According to transition-state theory on ωB97M-V//r2SCAN+rVV10, the reaction SiCl2(g) + Cl* → SiCl3* (insertion in a surface bond) at a surface Si atom on chlorine-terminated Si(001)-2×1 surface, in-plane strain +1.5% (positive = tensile) (2.44 nm² cell) (remark: not checked against measurements) has a log10 of the reaction rate per free site in s⁻¹ from the gas at 1 Torr and 400 °C of -0.8, a log10 of the reaction rate per free site in s⁻¹ from the gas at 1 Torr and 600 °C of -0.3, a log10 of the reaction rate per free site in s⁻¹ from the gas at 1 Torr and 800 °C of 0.1, a log10 of the reaction rate per free site in s⁻¹ from the gas at 1 Torr and 1000 °C of 0.4, a log10 of the rate coefficient in s⁻¹ for crossing the barrier out of the adsorbed state at 400 °C of 7.9 and a log10 of the rate coefficient in s⁻¹ for crossing the barrier out of the adsorbed state at 600 °C of 8.7. At the transition-state theory on rev-vdW-DF2//r2SCAN+rVV10 level, the reaction AsH3(g) → AsH2* + H* (dissociative adsorption) at the two atoms of one dimer (bare Ge and bare Ge) on clean Ge(001)-2x1 (2.56 nm² cell) (remark: r2SCAN+rVV10 missed its lab check on barriers) shows a log10 of the reaction rate per free site in s⁻¹ from the gas at 1 Torr and 300 °C of 1.2, a log10 of the reaction rate per free site in s⁻¹ from the gas at 1 Torr and 400 °C of 1.4, a log10 of the reaction rate per free site in s⁻¹ from the gas at 1 Torr and 500 °C of 1.5, a log10 of the rate coefficient in s⁻¹ for crossing the barrier out of the adsorbed state at 300 °C of 6.7, a log10 of the rate coefficient in s⁻¹ for crossing the barrier out of the adsorbed state at 400 °C of 7.5 and a log10 of the rate coefficient in s⁻¹ for crossing the barrier out of the adsorbed state at 500 °C of 8.2. At the transition-state theory on RPBE//r2SCAN+rVV10 level, the etch step (*Ge)(*GeH)(*Si)Si(OH) + HF(g) → (*Ge)(*GeH)SiF(OH) + *SiH (HF breaking the Si-Si back bond) on Si₀.₅Ge₀.₅(100) with coadsorbed OH (on every dimer Si) and H (on every dimer Ge) in an alternating-side pattern along the row (at the Si that starts bonded to O at 1.66, Si at 2.36, Ge at 2.40 and Ge at 2.47 Å, whose 2.36 Å bond breaks, 1.22 nm² cell) (remark: r2SCAN+rVV10 missed its lab check on barriers; one random arrangement of the alloy) shows a log10 of the reaction rate per free site in s⁻¹ from the gas phase at 1 Torr and 250 °C of -10.4, a log10 of the reaction rate per free site in s⁻¹ from the gas phase at 1 Torr and 600 °C of -5.2, a common logarithm of the rate coefficient in s⁻¹ for crossing the barrier from the adsorbed state at 25 °C of -15.0, a common logarithm of the rate coefficient in s⁻¹ for crossing the barrier from the adsorbed state at 250 °C of -3.1 and a common logarithm of the rate coefficient in s⁻¹ for crossing the barrier from the adsorbed state at 600 °C of 3.2. At the transition-state theory on HSE06-D3(BJ)//r2SCAN+rVV10 level, the reaction GeH4(g) → GeH3* + H* (dissociative adsorption) at two neighbouring atoms of a step's edge (bare Si and bare Si) on otherwise H-covered 4H-SiC(000-1) with bilayer steps (2.62 nm² cell) (remark: r2SCAN+rVV10 missed its lab check on barriers; a barrierless path may exist; a spin crossing wasn't calculated; a structure isn't fully relaxed; its electronic state is in doubt) shows a log10 of the reaction rate per free site in s⁻¹ from the gas at 1 Torr and 1100 °C of 4.4, a log10 of the reaction rate per free site in s⁻¹ from the gas at 1 Torr and 1350 °C of 4.3 and a log10 of the reaction rate per free site in s⁻¹ from the gas at 1 Torr and 1600 °C of 4.3. According to transition-state theory on ωB97M-V//r2SCAN+rVV10 with a CCSD(T) cluster correction, the reaction O-H* + B2H6 → O-B2H5* + H2 (first ligand exchange) on hydroxylated (101) surface of α-cristobalite SiO₂, 4.9 OH nm⁻², all single silanols (1.63 nm² cell) (remark: r2SCAN+rVV10 missed its lab check on barriers; a lower path may exist; other bonds change too) has a log10 of the reaction rate per free site in s⁻¹ from the gas at 1 Torr and 100 °C of -9.2, a log10 of the reaction rate per free site in s⁻¹ from the gas at 1 Torr and 200 °C of -6.8, a log10 of the reaction rate per free site in s⁻¹ from the gas at 1 Torr and 300 °C of -5.3, a log10 of the reaction rate per free site in s⁻¹ from the gas at 1 Torr and 400 °C of -4.2, a log10 of the rate coefficient in s⁻¹ for crossing the barrier out of the adsorbed state at 100 °C of -2.6 and a log10 of the rate coefficient in s⁻¹ for crossing the barrier out of the adsorbed state at 200 °C of 0.4. At the transition-state theory on r2SCAN+rVV10 level, the etch step *NH + HBr(g) → Br (on 1 Ga) + *NH-H (HBr splitting its H-Br bond) on (101̄0) face of GaN with one F adsorbed on each topmost Ga site and one H on each topmost N site (0.99 nm² cell) (remark: not checked against measurements) shows a log10 of the reaction rate per free site in s⁻¹ from the gas phase at 1 Torr and 25 °C of -20.5, a log10 of the reaction rate per free site in s⁻¹ from the gas phase at 1 Torr and 250 °C of -10.7, a log10 of the reaction rate per free site in s⁻¹ from the gas phase at 1 Torr and 600 °C of -5.4, a common logarithm of the rate coefficient in s⁻¹ for crossing the barrier from the adsorbed state at 25 °C of -18.9, a common logarithm of the rate coefficient in s⁻¹ for crossing the barrier from the adsorbed state at 250 °C of -5.8 and a common logarithm of the rate coefficient in s⁻¹ for crossing the barrier from the adsorbed state at 600 °C of 1.1. According to transition-state theory on rev-vdW-DF2//r2SCAN+rVV10, the reaction (O)2Zr(C5H5)(NMe2)* + H2O → (O)2Zr(C5H5)(OH)* + HNMe2 (co-reactant's ligand exchange; following O-H* + ZrCp(NMe2)3 → O-Zr(C5H5)(NMe2)2* + HNMe2 and then O-H* + O-Zr(C5H5)(NMe2)2* → (O)2Zr(C5H5)(NMe2)* + HNMe2; the grafted Zr is bonded to three O of the surface) on hydroxylated monoclinic ZrO₂(1̄11) with 4.5 bridging OH/nm² (1.33 nm² cell) (remark: r2SCAN+rVV10 missed its lab check on barriers) has a log10 of the reaction rate per free site in s⁻¹ from the gas at 1 Torr and 200 °C of 4.2, a log10 of the reaction rate per free site in s⁻¹ from the gas at 1 Torr and 300 °C of 3.9, a log10 of the reaction rate per free site in s⁻¹ from the gas at 1 Torr and 400 °C of 3.7, a log10 of the rate coefficient in s⁻¹ for crossing the barrier out of the adsorbed state at 100 °C of 2.8, a log10 of the rate coefficient in s⁻¹ for crossing the barrier out of the adsorbed state at 200 °C of 5.1 and a log10 of the rate coefficient in s⁻¹ for crossing the barrier out of the adsorbed state at 300 °C of 6.5.